First-principles data

HfNb2C2 [Immm], Cl in an interstitial position (Cl_i) | r2SCAN | binding energy of an extra chlorine atom to the host lattice: 0.15 eV | relaxation volume of one Cl interstitial: 10.3 Å^3 | net spin moment change of the simulation cell after inserting one chlorine atom: 0.00 Bohr magnetons